Computed values

single chlorine atom substituted into the platinum lattice 2.3 Å beneath the (111) face
functional: rev-vdW-DF2
height of Cl above the clean surface's top atoms: -2.39 Å
displacement of Cl from the lattice site: 0.57 Å
distance from Cl to the nearest Pt: 2.46 Å
Bader charge of Cl: -0.20 e
largest displacement of a host atom: 0.16 Å